Calculated properties

Crystal & System & Functional & Remark & Isotropic ¹⁷O hyperfine constant a$_{iso}$ [MHz] & ¹⁷O hyperfine principal value (smallest in magnitude) [MHz] & Principal ¹⁷O hyperfine coupling constant of intermediate magnitude [MHz] & Largest-magnitude principal value of the ¹⁷O hyperfine tensor [MHz] \\
\hline
amorphous ternary oxide containing indium and gallium in a mole ratio of 1 to 5 & O atom (neighbours Ga at 1.87 Å (which has 4 O), Ga at 1.89 Å (4 O), In at 2.17 Å (4 O); 6.4 Å from the defect) at an O vacancy holding one H (charge 0; as H on metal; the missing O was bonded to 1 In and 2 Ga; nearest metals Ga at 1.9 Å, In at 2.2 Å, Ga at 2.3 Å, Ga at 3.1 Å and Ga at 3.5 Å) & HSE06 on r2SCAN geometries & not checked against measurements; a learned potential made the glass; this form is never the stable one in HSE06 & -68.5 & -59.2 & -59.2 & -87.1 \\
amorphous InGaZnO4 of low density (5.24 g/cm³) & O atom (neighbours Ga at 1.80 Å (which has 2 O), Ga at 1.86 Å (4 O), Zn at 2.04 Å (4 O); 3.03 Å from the defect) at an O vacancy holding one H (charge 0; as H on metal; the missing O was bonded to 2 Ga and 1 Zn; nearest metals Ga at 2.1 Å, Ga at 2.5 Å, Zn at 2.7 Å, Ga at 3.4 Å and In at 3.4 Å) & r2SCAN meta-GGA & not checked against measurements; a learned potential made the glass; this form is never the stable one in HSE06 & -54.2 & -37.4 & -37.9 & -87.4 \\
amorphous In-Ga-Zn-O (In:Ga:Zn = 1:1:4) & O atom (neighbours Ga at 1.91 Å (which has 4 O), Zn at 2.03 Å (4 O), Zn at 2.10 Å (4 O), Zn at 2.11 Å (4 O); 4.36 Å from the defect) at an O vacancy holding one H (charge 0; as H on metal; the missing O was bonded to 1 In and 2 Zn; nearest metals Zn at 1.6 Å, In at 2.1 Å, In at 2.5 Å, Ga at 3.0 Å and Zn at 3.0 Å) & LAK on r2SCAN geometries & not checked against measurements; a learned potential made the glass; this form is never the stable one in HSE06 & -45.5 & -37.8 & -38.2 & -60.5 \\
amorphous In-Ga-Zn oxide (In:Ga:Zn = 2:3:1) & O atom (neighbours Ga at 1.89 Å (which has 3 O), Zn at 1.99 Å (4 O), Zn at 2.01 Å (4 O), Zn at 2.20 Å (5 O); 3.11 Å from the defect) at an O vacancy (charge +1; the missing O was bonded to 1 In and 2 Ga; nearest metals In at 1.4 Å, Ga at 2.0 Å, Ga at 2.4 Å, In at 3.3 Å and Zn at 3.5 Å) & r2SCAN meta-GGA & not checked against measurements; a learned potential made the glass; this form is never the stable one in HSE06 & -39.0 & -27.7 & -28.0 & -61.2 \\